Calculated properties

According to DFT-r2SCAN, orthorhombic CoMo4Nb (space group Cmm2) (in the NbWMo4 lattice) has a lowest optical phonon at the zone centre (negative if imaginary) of 68.15 cm⁻¹.